Simulation summary

Within r2SCAN on r2SCAN+rVV10 geometries, an N atom (bonded to C and Nb) of gaseous (tert-butylimido)tris(diethylamido)niobium (Nb(NtBu)(NEt2)3) (isolated molecule) is found to have an initial-state Bader charge of N (no core hole) of -1.27 e and an atoms-in-molecules (AIM) charge on N with the core vacancy present and its charge counted of -1.14 e.
Within DFT-HSE06, an interstitial O2 molecule in amorphous Ga2O3 (at a site beside a void where it rests at charge 0 as a triplet O2 molecule, with O bonded to no metal, and O bonded to no metal) (remark: a learned potential made the glass; not checked against measurements, and a related check on crystals missed; one site in one model) is found to have an effective correlation energy U of -0.11 eV.
An O atom (neighbours Ga at 1.83 Å (which has 4 O), Ga at 1.90 Å (5 O), Ga at 1.94 Å (5 O); H at 2.26 Å; 2.26 Å from the defect) at interstitial H (charge 0; as H on metal; nearest metals Ga at 2.1 Å, Ga at 2.1 Å, Ga at 2.6 Å, Ga at 3.0 Å and Ga at 3.1 Å) in a-In-Ga-O (cation ratio In:Ga = 1:5) was studied in LAK on r2SCAN geometries (remark: a learned potential made the glass; this form is never the stable one in HSE06), where its Ns↑ − Ns↓ in the atom's PAW sphere equals 0.004 electrons and its p-orbital spin population in the atom's PAW sphere equals 0.073 electrons.
Within DFT-PBEsol, a rutile TiO2/GeO2 (100) superlattice (1 and 3 cation planes in turn, stress-free, space group P2/m, the ideal rutile cell's axes, single domain at 0 K and fixed strain) (remark: the same calculation in r2SCAN+rVV10 missed its lab check; undoped rutile TiO2 comes out much too soft) is found to have a lowest principal static dielectric constant of 20.4, a second-largest eigenvalue of the total (electronic + ionic) dielectric tensor of 24.0 and a highest principal value of the static permittivity tensor of 89.0.
Ba-substituted perovskite SrTiO3 (1 Ba on Sr sites per 4 formula units) ((001) film clamped to the lattice of SrMoO3, space group Pmm2, pseudocubic axes a ≤ b) was studied in r2SCAN+rVV10 (remark: not checked against measurements; for one orientation of the dopants; the cell is polar, so this may be a frozen ferroelectric's response; omits the quantum motion that keeps real SrTiO3 non-polar; includes local shifts around the defects), where its ionic polarization P_ion (nominal charges) equals 19.6 μC cm⁻².
Ge(SiH3)⁺(g) → Ge(g) + SiH3⁺(g) was studied in ωB97M-V//ωB97X-D3(BJ) (remark: not checked against measurements; an atom's spin-orbit lowering may be too small), where its ΔE_diss(0 K) equals 2.89 eV.
Mn on Si's site in zinc-blende GeSi (space group F-43m) was studied in DFT-r2SCAN, where its shortest Mn–Ge separation, defect charge 0 equals 2.44 Å, its distance of the Mn atom from the lattice site, charge 0 equals 0.06 Å, its shortest Mn–Ge separation, defect charge -1 equals 2.42 Å, its distance of the Mn atom from the lattice site, charge -1 equals 0.07 Å, its shortest Mn–Ge separation, defect charge -2 equals 2.39 Å and its distance of the Mn atom from the lattice site, charge -2 equals 0.13 Å.
Randomly placed Al atoms on Pt sites in PtAl (space group P213) (6.2 per 100 lattice sites, or 12% of the Pt sites) was studied in DFT-PBEsol, where its closest Pt···Pt contact equals 2.86 Å, its minimum Pt–Al nearest-neighbor distance equals 2.48 Å and its closest Al···Al contact equals 2.62 Å.
SiBr2Cl2* → SiBr2Cl* + Cl* on the Si-terminated tetragonal WSi2(112) surface was studied in RPBE//rev-vdW-DF2 (remark: a lower path, on which other bonds change too, may exist; the reactant is unbound in this method, so this means little), where its barrier height from the adsorbed reactant to the transition state equals 0.82 eV.
the gas-phase dissociation PH2(NEtMe)⁺ → PH(NEtMe)⁺ + H was studied in ωB97M-V//ωB97X-D3(BJ) (remark: not checked against measurements), where its ΔE_diss(0 K) equals 1.91 eV.
gaseous TiCl2(acac) (name: (acetylacetonato)dichlorotitanium) was studied in ωB97M-V//ωB97X-D3(BJ) (remark: not checked against measurements), where its adiabatic ionization potential equals 7.06 eV.
Within CCSD(T)//ωB97X-D3(BJ), the dissociative attachment of a free electron to SiCl2I (gas phase, products SiClI⁻ and Cl) (remark: not checked against measurements) is found to have a 0 K thermochemical threshold energy of 1.33 eV.
the aqueous cleavage of the Si-Si bond of SiH2(OH)-SiH2BH3⁻ (a cluster model of boron-doped silicon) by water (3 further explicit waters, in pure water, direct path with no adduct) was studied in PBE0-D3(BJ)/SMD//B3LYP-D4 (remark: this method missed its lab check; the change with temperature is unreliable), where its base-10 logarithm of the per-bond Eyring rate (s⁻¹) in neat water at 80 °C equals -13.3 and its base-10 logarithm of the per-bond Eyring rate (s⁻¹) in neat water at 160 °C equals -10.2.
One HF molecule in porous low-k organosilicate glass (SiCOH) with two methyl groups per three Si atoms (simulated as Si27C18O45H54) was studied in transition-state theory on r2SCAN+rVV10 (remark: not checked against measurements; the glass is a bond-switching model; may hold only below about 10^4 Pa; uncertain by an order of magnitude or more; a real film may be far more permeable; in some cells the top is approximate, as no saddle converged, or a lower path may be missing, or one of the path's saddles is unconfirmed, so the barrier may be too low), where its log₁₀[P/(mol m⁻¹ s⁻¹ Pa⁻¹)] for the dilute gas at 25 °C, 5-cell median equals -10.0.
F-covered Si(100) at 10.2 F atoms/nm², starting from the clean p(2×2) buckled-dimer surface (1.18 nm² cell) was studied in HSE06//r2SCAN+rVV10 (remark: a rebuilt layer, which a real surface needn't reach; r2SCAN+rVV10 missed its lab check on level shifts), where its VBM position of the slab on the absolute vacuum scale equals -7.10 eV and its lowest empty electronic level of the slab, measured from vacuum equals -5.39 eV.
Within optB88-vdW//rev-vdW-DF2, dissociation of adsorbed RhF4 into adsorbed RhF3 and an adsorbed F atom on Si-terminated MnP-type RhSi(011) (axes b < a < c) (remark: this method puts whole depositions too far uphill) is found to have a reaction energy with each species adsorbed separately of -1.05 eV.
Within transition-state theory on optB88-vdW//r2SCAN+rVV10, the reaction [C4H7O]* + HfCl4 → Cl* + [C4H7O]HfCl3* at a full inhibitor layer of butanal (bound by butanal → C4H7O* + ½ H2; 5.6 per nm²), less one molecule per cell, on bare TiN(100) surface (1.78 nm² cell, gas at 10 Pa) (remark: not checked against measurements; from a constrained structure, not a true saddle; in the adsorbed product the ligand only bridges to the surface; the rate leaves out the wait in a deeper state, so may be far too fast; the top may be a constrained point on the way into the layer; with estimated vibrations) is found to have a log10 of the site-normalised net rate (s⁻¹) at 150 °C, parallel reactions not considered of 2.6, a log10 of the site-normalised net rate (s⁻¹) at 250 °C, parallel reactions not considered of 2.0 and a log10 of the site-normalised net rate (s⁻¹) at 350 °C, parallel reactions not considered of 1.4.
AlMe2Cl adsorbed on InP(100)-(2×2), ending in P dimers with one H each (coverage 0.72 per nm², reacted: split into AlCH3Cl (on P) and CH3 (on P), 1 Al-C bond opened) was studied in rev-vdW-DF2//r2SCAN+rVV10 (remark: not checked against measurements; counts from the monomer, though the vapour can be largely dimers; other products may be lower), where its reactive adsorption energy E_ads vs. gas-phase adsorbate (more negative = stronger binding) equals -1.92 eV.
Within DFT-r2SCAN, an O atom (bonded to 1 Ga and 2 Zn; 3.41 Å from the defect) at interstitial H (charge -1; as H on metal; nearest metals Ga at 1.6 Å, Zn at 2.0 Å, Zn at 2.4 Å, Ga at 3.1 Å and Zn at 3.1 Å) in amorphous InGaZnO4 quenched at 3 K/ps (remark: such values missed their lab check; a learned potential made the glass; usually not the lowest form at this charge) is found to have a C_Q (e²qQ/h) of ¹⁷O of -3.93 MHz and an asymmetry parameter of the nuclear quadrupole interaction of 0.66.
gaseous Mo(O2CH)3 (name: tris(formato)molybdenum) was studied in PBE0-D3(BJ)//ωB97X-D3(BJ) (remark: not checked against measurements), where its ionization energy without geometry relaxation equals 8.78 eV, its adiabatic ionization potential equals 8.03 eV, its vertical EA equals 0.31 eV, its AEA equals 1.25 eV and its vertical detachment energy (VDE) of the anion equals 3.34 eV.
fcc Cu(110) with a single N adatom per supercell (108 Å² surface cell) was studied in PBEsol + Boltzmann transport (remark: the same calculation in r2SCAN missed its lab check), where its 1 - p (0 for a specular surface) equals 0.514, its resistivity increase due to surface scattering times film thickness, per surface, for thick films, averaged over the direction of current flow equals 6.74 μΩ cm nm, its thickness-normalised excess resistivity Δρ·d for one surface of a thick film, current in the [1-10] direction equals 6.02 μΩ cm nm, its thickness-normalised excess resistivity Δρ·d for one surface of a thick film, current in the [001] direction equals 7.46 μΩ cm nm, its σ_diff per defect equals 43.7 Å² and its resistivity-thickness product increment from surface defects, per unit areal density (1 nm⁻²), referenced to the clean surface equals 5.72 μΩ cm nm.
Within r2SCAN on HSE06 geometries, the F_C defect in C (space group Fd-3m, No. 227) (charge +2, spin 1/2, about C3v symmetry, nucleus: C with 4 C at 1.53 to 1.57 Å, 2.31 Å from the atom with the most spin, mean of 3 alike) (remark: in a test radical the isotropic part was over 25% off the all-electron value) is found to have a carbon-13 contact hyperfine coupling of 17.2 MHz and a dipolar part of the ¹³C hyperfine interaction, (A∥ − A_iso)/2 of 1.54 MHz.
Within rev-vdW-DF2, cyclopentadienyl on CoAl(110) with mixed Al–Co termination (1.6 nm² cell) (remark: not checked against measurements; lies above a mixture of thinner and denser layers in rev-vdW-DF2) is found to have a mean reaction energy per adsorbate for forming the adlayer from CH4(g) and H2(g), at 3.8 nm⁻² of 5.00 eV.
the aqueous oxidation of the Si-H bond of Si(OSiH3)2(SiH3)-H (a cluster model of silicon's native oxide) by H2O2 (3 further explicit waters, etchant at 1 mol/L, multistep oxidation) was studied in LC-ωPBE-D3(BJ)/SMD//B3LYP-D4 (remark: this method missed its lab check), where its effective activation Gibbs energy at 25 °C (maximum rise above the lowest preceding minimum, reactants included) equals 132.3 kJ mol⁻¹ and its log10 of the pseudo-first-order Eyring rate constant per bond in s⁻¹ at 25 °C and 1 mol/L etchant equals -10.4.
The reaction O-H* + AlMe2(OiPr) → O-AlMe(OiPr)* + CH4 (first ligand exchange) on hydroxylated monoclinic HfO2(001), with 7.6 bridging OH per nm² (1.06 nm² cell) was studied in r2SCAN+rVV10, where its slab HOMO energy vs. vacuum before reaction equals -7.11 eV, its slab LUMO energy relative to vacuum before the reaction step equals -2.31 eV and its outward dipole moment of the cell at the transition state relative to the unreacted surface equals 0.46 e Å.
rock-salt LaTe (space group Fm-3m) (r2SCAN structure) was studied in LAK + Boltzmann transport with a constant mean free path (remark: not checked against measurements; without dispersion, so weakly bound layers or chains may lie too far apart), where its [ρ(B) − ρ(0)]/ρ(0) (orbital, B ⊥ J, mean of three axes, Bλ = 100 T nm) equals 0.64 %, its [ρ(B) − ρ(0)]/ρ(0) (orbital, B ⊥ J, mean of three axes, Bλ = 1000 T nm) equals 11 %, its orbital Δρ∥/ρ0 averaged over three axes at Bℓ = 100 T·nm equals 0.42 % and its orbital Δρ∥/ρ0 averaged over three axes at Bℓ = 1000 T·nm equals 2.9 %.
Within r2SCAN+rVV10, a freestanding (10-10)-oriented film of wurtzite AlN (P63mc, 6 cation layers thick) (2×1 cell, with 1 H2O taken up on each face per 31 Å² cell) (remark: not checked against measurements) is found to have a layer-resolved ECoN averaged over both slab faces, cation layer 1 from the surface of 3.8, a layer-resolved ECoN averaged over both slab faces, cation layer 2 from the surface of 4.0 and a layer-resolved ECoN averaged over both slab faces, cation layer 3 from the surface of 4.0.
A Si atom (bonded to 1 O at 1.68 Å and 3 Si at 2.36 to 2.39 Å; 1.7 Å from the defect's centre; 2.5 Å into the Si from the interface) at a regular Si-Si bond with added 2 H (charge 0; 1.3 Å into the Si from the interface) in a stack of SiO2 on Si(001) (model 2) was studied in DFT-HSE06 (remark: one small model of the interface; atoms move off their sites; the named bond stays whole, and another breaks), where its q_Si (IAO, ground state) equals 0.46 e.
Within transition-state theory on optB88-vdW//r2SCAN+rVV10 (no better than guessing on published processes), the initial uptake of bis(ethylcyclopentadienyl)ruthenium after the inhibitor iodoethane (100 Pa; a layer with a one-molecule gap in each cell wherever it stays) on bare Ru(0001) versus methylated amorphous SiO2 (a model of SiOCH), with 2.8 Si-CH3 and 1.4 OH per nm² (precursor at 10 Pa) (remark: r2SCAN+rVV10 missed its lab check on sticking probabilities; first steps on ideal surfaces, not a film's selectivity; one patch of a glass that a learned potential made; the slab may have a lower form; this approach missed its lab check on selectivity; uptake on Ru(0001) may be too high; uptake on SiOCH may be too high) is found to have a log10 of the uptake rate ratio of Ru(0001) to SiOCH at 250 °C of 14.7 and a log10 of the uptake rate ratio of Ru(0001) to SiOCH at 350 °C of 12.4.
Within DFT-r2SCAN, an additional lithium atom in the amorphous Ta3N5 matrix (charge +1, mean over cells' lowest sites) (remark: this method missed its lab check; a learned potential made the glass) is found to have a d_min(Li–X), X = any neighbouring atom of 2.07 Å.
the reaction CH3CCH2N(CH3)CH3* → N(CH3)2* + CH3CCH2* on Ni/Si-terminated NiSi(111) was studied in harmonic transition-state theory on r2SCAN+rVV10//rev-vdW-DF2 (remark: the same calculation in rev-vdW-DF2 missed its lab check on barriers), where its log₁₀ of the forward rate constant kf (s⁻¹) at 200 °C equals 3.1, its log₁₀ of the forward rate constant kf (s⁻¹) at 300 °C equals 5.1, its log₁₀ of the forward rate constant kf (s⁻¹) at 400 °C equals 6.5 and its log10 kb (s⁻¹ per site, unit coverages) at 300 °C equals -7.1.
Within r2SCAN-D4//ωB97X-D3(BJ), the gas-phase dissociation LaCl2(NCO) → LaCl(NCO) + Cl (remark: not checked against measurements) is found to have a bond strength (BDE, 0 K) of 5.28 eV.